Calculated properties

We ran r²SCAN ΔSCF on an O atom (neighbours Ga at 1.78 Å (which has 4 O), Ga at 1.83 Å (5 O)) in Ga2O3 with an amorphous structure (defect-free, quenched sample 7) (remark: not checked against measurements; a learned potential made the glass) and found that its ΔEB(O 1s) with respect to the pristine-film O average is -0.39 eV.
When an O atom (bonded to 2 Hf at 2.14 to 2.30 Å and 2 Zr at 2.21 to 2.33 Å; 4.6 Å from the defect's centre; 2.3 Å into the orthorhombic Hf0.5Zr0.5O2 from the interface) at an O vacancy (charge 0; 1.9 Å into the amorphous SiO2 from the interface) in a stack of orthorhombic Hf0.5Zr0.5O2(100) film on an amorphous SiO2 substrate is calculated with HSE06 ΔSCF (remark: atoms' shifts narrowly missed their lab check; one small model of the interface; the alloy is an ordered stand-in), the O 1s BE shift vs. the same atom without the defect is 0.00 eV.
When a surface O atom (bonded to H and 2 La, and to Zr of the adsorbate; level with the adsorbate-free surface's top heavy atom) beside the adsorbed product of the step O-H* + O-Zr(NEtMe)3* → (O)2Zr(NEtMe)2* + HNEtMe (earlier: Zr(NEtMe)4 binds at O-H and loses NEtMe as HNEtMe) on hydroxylated (0001) surface of hexagonal La2O3 with 10.0 OH groups per nm² (coverage 0.83 per nm²) is calculated with r²SCAN ΔSCF on r²SCAN+rVV10 geometries (remark: its lab check passed, but had no case like this; one of several forms of this termination; the surface is metastable, as it has a lower form; the substrate's O line converged slowly; the product may have lower forms; a little less sure, as it converged slowly), the O 1s chemical shift referenced to the substrate's own O 1s line is 2.72 eV and the final-state component of the O 1s CLS (referenced to the substrate line) is 1.30 eV.
When an O atom (bonded to C) of gaseous carbonyl sulfide (COS) (isolated molecule) is calculated with CCSD(T) with a fixed core hole on r²SCAN+rVV10 geometries, the O 1s core-level shift with respect to O bound to 2 H atoms in gaseous H2O is 0.47 eV.
When an O atom (bonded to 3 Zr at 2.00 to 2.21 Å; 4.8 Å from the defect's centre; 2.4 Å into the amorphous ZrO2 from the interface) at interstitial H (charge -1; 4.0 Å into the amorphous ZrO2 from the interface) in a stack of amorphous ZrO2 on amorphous Al2O3 is calculated with r²SCAN ΔSCF on HSE06 geometries (remark: atoms' shifts narrowly missed their lab check; one small model of the interface; includes a wider rearrangement of the stack), the core-level shift (CLS) of O 1s from its mean binding energy inside the pristine (defect-free) amorphous ZrO2 is 0.06 eV.
When a Cu-for-Hf substitution (Cu(Hf)) in zircon-type HfSiO4 (charge -3, atom: O with 1 Si at 1.60 Å, 1 Hf at 2.11 Å and 1 Cu at 2.18 Å, 2.2 Å from the defect) is calculated with PBEsol ΔSCF on r²SCAN geometries (remark: such values missed their lab check), the O 1s core-level binding energy shift from the defect-free crystal is -1.72 eV.
We ran HSE06 ΔSCF on an O atom (bonded to 3 Al at 1.83 to 1.86 Å; 2.4 Å from the defect's centre; 4.7 Å into the amorphous Al2O3 from the interface) at an O vacancy (charge 0; 3.7 Å into the amorphous Al2O3 from the interface) in a stack of amorphous Al2O3 on amorphous SiO2 (remark: atoms' shifts narrowly missed their lab check; one small model of the interface) and found that its O 1s BE shift vs. the same atom without the defect is 0.14 eV.
When an O atom (bonded to 2 Ga at 1.88 to 1.89 Å, 1 Zn at 2.04 Å and 1 In at 2.21 Å; 2.6 Å from the defect's centre; 2.2 Å into the amorphous InGaZnO4 from the interface) at an O vacancy with added F (charge +1; 4.0 Å into the amorphous InGaZnO4 from the interface) in a stack of amorphous SiO2 on amorphous InGaZnO4 (model 2) is calculated with PBEsol ΔSCF on HSE06 geometries (remark: atoms' shifts narrowly missed their lab check; one small model of the interface; includes a wider rearrangement of the stack; atoms move off their sites), the O 1s BE shift vs. the same atom without the defect is 0.97 eV, the O 1s chemical shift due to initial-state effects, relative to the same atom in the defect-free system is 0.94 eV and the core-hole screening contribution to the O 1s shift with respect to the same atom in the absence of the defect is 0.03 eV.
We ran r²SCAN ΔSCF on r²SCAN+rVV10 geometries on an O atom (bonded to H and C, and to Zn of the surface; donating an H bond to O) of intact adsorbed HCOOH on hydroxylated wurtzite ZnO(0001) with a bridging OH density of 5.6 × 10¹⁴ cm⁻² (coverage 0.92 per nm²) (remark: not checked against measurements; the slab has an unscreened polarization field; at best metastable, as a reacted form is lower; a bond of the surface opens) and found that its XPS chemical shift of O 1s vs. O bonded to H and C in the free HCOOH molecule is -4.94 eV, its initial-state O 1s core-level shift vs. O bonded to H and C in gas-phase HCOOH is -2.53 eV and its final-state term of the O 1s core-level binding energy shift relative to the free HCOOH molecule, O bonded to H and C is -2.41 eV.
When an added O atom (bonded to 1 H at 0.96 Å and 1 Si at 1.61 Å with an angle of 123°; 5.0 Å into the amorphous SiO2 from the interface) at a Si dangling bond (backed by three O) with added OH (charge 0; 5.4 Å into the amorphous SiO2 from the interface) in a stack of nitrided SiO2 film on the Si(001) substrate is calculated with r²SCAN ΔSCF on HSE06 geometries (remark: atoms' shifts narrowly missed their lab check; one small model of the interface), the core-level shift (CLS) of O 1s from its mean binding energy inside the pristine (defect-free) amorphous SiO2 is -0.11 eV.
When an O atom (of a hydroxyl; neighbours Ga at 2.10 Å (which has 5 O), In at 2.14 Å (5 O), In at 2.33 Å (6 O); H at 0.973 Å; 0.97 Å from the defect) at interstitial H (charge -1; as a hydroxyl; nearest metals Ga at 2.6 Å, In at 2.7 Å, In at 2.8 Å, In at 3.0 Å and In at 3.4 Å) in a-In–Ga–Zn–O with cation ratio In:Ga:Zn = 3:2:1 is calculated with HSE06 ΔSCF on r²SCAN geometries (remark: a learned potential made the glass; it may ionize in a larger cell; metals trap two of the electrons, and in HSE06 such forms are almost never as stable as charge +1; without the cell's charged background, about 0.2 eV higher per unit of positive charge), the ΔEB(O 1s) with respect to the pristine-film O average is 1.57 eV.
When an O atom (neighbours Ga at 1.96 Å (which has 5 O), Zn at 1.98 Å (4 O), Zn at 2.13 Å (5 O), In at 2.14 Å (6 O); 2.62 Å from the defect) at interstitial H (charge -1; as H on metal; nearest metals Ga at 1.6 Å, In at 2.6 Å, Ga at 2.7 Å, Zn at 2.7 Å and Ga at 2.8 Å) in a-In–Ga–Zn–O with cation ratio In:Ga:Zn = 2:1:1 is calculated with r²SCAN ΔSCF (remark: not checked against measurements; a learned potential made the glass; usually not the lowest form at this charge; without the cell's charged background, about 0.2 eV higher per unit of positive charge), the ΔEB(O 1s) with respect to the pristine-film O average is -0.46 eV.
When an O atom (neighbours Ga at 1.82 Å (which has 4 O), In at 2.12 Å (6 O), In at 2.19 Å (5 O)) in a-In–Ga–Zn–O with cation ratio In:Ga:Zn = 1:2:1 (defect-free, quenched sample 8) is calculated with HSE06 ΔSCF on r²SCAN geometries (remark: not checked against measurements; a learned potential made the glass), the ΔEB(O 1s) with respect to the pristine-film O average is -0.53 eV.
When an O atom (in OH; bonded to H, and to 2 W of the surface; donating an H bond to O) of reacted BuPO3H2 (split into C4H10O2P (on W) and OH (on W)) on clean W(110) surface (coverage 0.67 per nm²) is calculated with RPBE ΔSCF on r²SCAN+rVV10 geometries (remark: not checked against measurements; other products may be lower), the core-level O 1s binding-energy shift (relative to O bonded to H and P in gaseous BuPO3H2, after adding the adsorbate-free surface's work function) is -3.21 eV.
We ran LAK ΔSCF on r²SCAN geometries on an O atom (neighbours Zn at 1.94 Å (which has 4 O), Zn at 1.99 Å (4 O), Zn at 2.10 Å (5 O), In at 2.15 Å (6 O); 3.1 Å from the defect) at an O vacancy (charge +2; the missing O was bonded to 4 Zn; nearest metals Zn at 2.2 Å, Zn at 2.2 Å, Zn at 2.3 Å, Zn at 2.6 Å and In at 2.9 Å) in a-InZnO (In:Zn = 1:5) (remark: not checked against measurements; a learned potential made the glass; without the cell's charged background, about 0.2 eV higher per unit of positive charge) and found that its ΔEB(O 1s) with respect to the pristine-film O average is -0.15 eV.
When a Mg–H defect pair (Mg(Sc)–H(i)) in cubic Sc2O3 (charge 0, on the Sc site with 6 O at 2.08 to 2.16 Å, atom: O with 1 H at 1.02 Å, 1 Mg at 2.19 Å, 3 Sc at 2.21 to 2.36 Å and 1 O at 2.55 Å, 1.0 Å from the defect) is calculated with PBEsol ΔSCF on r²SCAN geometries (remark: such values missed their lab check), the O 1s core-level binding energy shift from the defect-free crystal is 1.59 eV.
We ran HSE06 ΔSCF on r²SCAN geometries on an O atom (neighbours Ga at 1.88 Å (which has 3 O), Ga at 1.92 Å (5 O), Ga at 1.93 Å (5 O); 2.91 Å from the defect) at an O vacancy with one H 2.8 Å away (charge -1; as H on metal; the missing O was bonded to 3 Ga; the metals nearest to the vacant site are Ga at 1.5 Å, Ga at 1.7 Å, Ga at 2.2 Å, Ga at 3.2 Å and Ga at 3.3 Å) in a-InGaO (In:Ga = 1:5) (remark: not checked against measurements; a learned potential made the glass; metals trap two of the electrons, and in HSE06 such forms are almost never as stable as charge +1; without the cell's charged background, about 0.2 eV higher per unit of positive charge) and found that its ΔEB(O 1s) with respect to the pristine-film O average is -0.68 eV.
We ran PBEsol ΔSCF on r²SCAN+rVV10 geometries on an O atom (in H5O3Si2; bonded to O and Si; accepting an H bond from O) of the adsorbed product of the step O-SiH2(SiH3)* + O3 → O-SiH(SiH3)(OOOH)* (earlier: Si3H8 binds at O-H and loses SiH3 as SiH4) on α-cristobalite SiO2 (101) with silanol number αOH = 4.9 nm⁻² (single silanols) (coverage 0.61 per nm²) (remark: not checked against measurements; the product may have lower forms; less sure, as electrons probably drifted into a level that the hole pulls down) and found that its O 1s binding energy shift relative to O bonded to O in gas-phase O3 is -3.31 eV.
When an O atom (bonded to 1 Mg at 1.99 Å and 2 Zr at 2.00 to 2.05 Å; bonded to the added Mg; 4.2 Å into the monoclinic ZrO2(010) from the electrode's outer plane) at Mg on Zr's site (3.2 Å into the monoclinic ZrO2(010) from the electrode's outer plane) in a stack of TiN(001)/m-ZrO2(010)/TiN(001) stack with 5.5 extra O atoms per nm² is calculated with LAK ΔSCF on r²SCAN geometries (remark: atoms' shifts narrowly missed their lab check; one small model of the interface; includes a wider rearrangement of the stack), the O 1s BE shift vs. the same atom without the defect is -0.13 eV.
We ran r²SCAN ΔSCF on an O atom (neighbours Ga at 1.87 Å (which has 4 O), Zn at 2.06 Å (5 O), In at 2.15 Å (4 O), Zn at 2.34 Å (3 O); 2.36 Å from the defect) at an O vacancy with one H 2.9 Å away (charge -1; as H on metal; the missing O was bonded to 2 In and 2 Ga; the metals nearest to the vacant site are Zn at 0.9 Å, In at 2.2 Å, In at 2.4 Å, Ga at 2.6 Å and Zn at 3.4 Å) in a-In–Ga–Zn–O with cation ratio In:Ga:Zn = 2:3:1 (remark: not checked against measurements; a learned potential made the glass; metals trap two of the electrons, and in HSE06 such forms are almost never as stable as charge +1; without the cell's charged background, about 0.2 eV higher per unit of positive charge) and found that its ΔEB(O 1s) with respect to the pristine-film O average is 0.07 eV.
We ran HSE06 ΔSCF on r²SCAN geometries on the O atom (of those within 4 Å) whose 1s level changes most at an O vacancy (charge +2) in amorphous In-Ga-Zn oxide (In:Ga:Zn = 3:1:2) (remark: not checked against measurements; a learned potential made the glass; without the cell's charged background, about 0.2 eV higher per unit of positive charge; some sites aren't minima in HSE06; some sites include a lasting rearrangement of the glass) and found that its ΔEB(O 1s) relative to the O average in the defect-free film (mean of 29 sites) is 0.44 eV, its XPS binding-energy shift of O 1s from the oxygen average in the defect-free film (lowest value among 29 sites) is -0.46 eV, its O 1s BE shift vs. the defect-free film's O mean (highest of 29 sites) is 1.27 eV, its O 1s core-level shift (CLS) averaged over the 6 sites with 2 In, 1 Ga and 1 Zn as bonded neighbours, referenced to the mean O binding energy in the defect-free film is 0.60 eV and its O 1s core-level shift (CLS) from the mean O 1s binding energy of the defect-free film, averaged over the 5 sites with 2 In and 2 Zn nearest neighbours is 0.52 eV.
When an O atom (bonded to C, and to In of the surface) of intact adsorbed acetic acid on bixbyite In2O3 exposing an adsorbate-free (111) plane (coverage 0.56 per nm²) is calculated with r²SCAN ΔSCF on r²SCAN+rVV10 geometries (remark: not checked against measurements; at best metastable, as a reacted form is lower), the O 1s core-level shift (CLS) from the line of O bound to C in gas-phase AcOH is -3.00 eV, the O 1s CLS in the initial-state approximation, relative to O bonded to C in isolated AcOH molecules is -0.77 eV and the O 1s core-level shift minus its initial-state part, relative to O bonded to C in gas-phase AcOH is -2.23 eV.
We ran PBEsol ΔSCF on HSE06 geometries on an O atom (bonded to 2 Si at 1.64 to 1.65 Å with an angle of 153°; 2.5 Å from the defect's centre; 4.4 Å into the amorphous Si4O5N2 from the other interface) at a Si dangling bond (backed by two N and one O) with added OH (charge 0; 4.2 Å into the amorphous Si4O5N2 from the interface) in a stack of Si4O5N2 on (001)-oriented Si (remark: atoms' shifts narrowly missed their lab check; one small model of the interface) and found that its core-level shift (CLS) of O 1s from its mean binding energy inside the pristine (defect-free) amorphous Si4O5N2 is 0.36 eV, its O 1s ΔBE (initial-state part, ref. mean BE inside a-Si4O5N2 without the defect) is 0.40 eV and its final-state shift ΔEFS(O 1s) vs. the mean line inside a-Si4O5N2 without the defect is -0.04 eV.
We ran PBEsol ΔSCF on r²SCAN+rVV10 geometries on an O atom (in Cl2MoO; bonded to Mo, and to Rh of the surface) of reacted MoOCl4 (split into Cl2MoO (on Rh) and 2 × Cl (on Rh)) on clean Rh(111) surface (coverage 1.01 per nm²) (remark: not checked against measurements; other products may be lower) and found that its BE(O 1s) + Φ(adsorbate-free surface) − BE(O 1s, O bonded to Mo in MoOCl4 gas) is -3.37 eV.
When an O atom (bonded to C; O-C 1.14 Å) of intact adsorbed Mo(CO)6 on bare TiSi2 (001) substrate (C54 phase) (coverage 0.64 per nm²) is calculated with r²SCAN ΔSCF on r²SCAN+rVV10 geometries (remark: not checked against measurements; the thin slab distorts; the surface is metastable, as it has a lower form; at best metastable, as a reacted form is lower), the O 1s XPS chemical shift (work function of the adsorbate-free surface added) from O bound to C in gas-phase molybdenum hexacarbonyl is -3.14 eV, the initial-state part of the O 1s shift (relative to O bonded to C in gaseous hexacarbonylmolybdenum, after adding the adsorbate-free surface's work function) is -0.72 eV and the final-state (screening) part of the O 1s shift (relative to O bonded to C in gaseous hexacarbonylmolybdenum, after adding the adsorbate-free surface's work function) is -2.42 eV.
We ran r²SCAN ΔSCF on a Ge–O defect pair (Ge(C)–O(C)) in diamond (C) (charge +2, atom: O with 3 C at 1.63 to 1.64 Å and 1 Ge at 1.82 Å, part of the defect) (remark: such values missed their lab check; one k-point can split like atoms by about 0.3 eV; less sure, as charge may have moved towards the hole) and found that its O 1s XPS chemical shift vs. interstitial O (q = 0) is 4.41 eV and its final-state relaxation contribution to the O 1s BE shift (reference: O interstitial at charge 0) is -1.97 eV.
We ran HSE06 ΔSCF on an O atom (bonded to 3 Al at 1.79 to 1.85 Å; 2.5 Å from the defect's centre; 5.3 Å into the amorphous Al2O3 from the other interface) at an O vacancy (charge 0; 5.2 Å into the amorphous Al2O3 from the interface) in a stack of all-amorphous Al2O3-on-In3GaZn2O8 stack (remark: atoms' shifts narrowly missed their lab check; one small model of the interface) and found that its O 1s BE shift vs. the same atom without the defect is 0.00 eV.
When an O atom (bonded to 3 Al at 1.82 to 2.13 Å and 1 In at 2.13 Å; bonded to the added In; 4.0 Å into the amorphous Al2O3 from the interface) at In on Al's site (charge 0; 5.1 Å into the amorphous Al2O3 from the interface) in a stack of all-amorphous Al2O3-on-InGaZnO4 stack is calculated with HSE06 ΔSCF (remark: atoms' shifts narrowly missed their lab check; one small model of the interface), the core-level shift (CLS) of O 1s from its mean binding energy inside the pristine (defect-free) amorphous Al2O3 is 0.62 eV.
When an O atom (neighbours Ga at 1.89 Å (which has 5 O), Zn at 1.91 Å (4 O), Ga at 1.92 Å (5 O); 3.2 Å from the defect) at interstitial H (charge -1; as H on metal; nearest metals Ga at 1.6 Å, Zn at 1.8 Å, Ga at 3.0 Å, Ga at 3.1 Å and Ga at 3.2 Å) in a-GaZnO (Ga:Zn = 2:1) is calculated with r²SCAN ΔSCF (remark: not checked against measurements; a learned potential made the glass; usually not the lowest form at this charge; includes a lasting rearrangement of the glass; without the cell's charged background, about 0.2 eV higher per unit of positive charge), the ΔEB(O 1s) with respect to the pristine-film O average is -0.64 eV.
We ran PBEsol ΔSCF on HSE06 geometries on an O atom (bonded to 1 Si at 1.69 Å and 2 Hf at 2.13 to 2.19 Å; 5.4 Å from the defect's centre; 3.1 Å into the amorphous HfSiO4 from the interface) at an O vacancy (charge 0; 2.8 Å into the amorphous HfSiO4 from the interface) in a stack of HfSiO4 on (001)-oriented Si (remark: atoms' shifts narrowly missed their lab check; one small model of the interface; includes a wider rearrangement of the stack; atoms move off their sites) and found that its O 1s BE shift vs. the same atom without the defect is 1.05 eV, its O 1s chemical shift due to initial-state effects, relative to the same atom in the defect-free system is 1.24 eV and its core-hole screening contribution to the O 1s shift with respect to the same atom in the absence of the defect is -0.19 eV.
When a Ge-for-Si substitution (Ge(Si)) in sinoite (Si2N2O) (charge -2, atom: O with 1 Si at 1.60 Å and 1 Ge at 1.83 Å, 1.8 Å from the defect) is calculated with PBEsol ΔSCF on r²SCAN geometries (remark: such values missed their lab check; metastable, as the same atoms form a lower defect), the O 1s core-level binding energy shift from the defect-free crystal is -2.84 eV.
We ran PBEsol ΔSCF on HSE06 geometries on an O atom (bonded to 3 Al at 1.77 to 1.94 Å; 5.1 Å from the defect's centre; 2.7 Å into the amorphous Al2O3 from the interface) at an O vacancy (charge 0; 4.3 Å into the amorphous Al2O3 from the interface) in a stack of Al2O3 on (001)-oriented Si (remark: atoms' shifts narrowly missed their lab check; one small model of the interface) and found that its O 1s BE shift vs. the same atom without the defect is 0.02 eV, its O 1s chemical shift due to initial-state effects, relative to the same atom in the defect-free system is 0.02 eV and its core-hole screening contribution to the O 1s shift with respect to the same atom in the absence of the defect is 0.00 eV.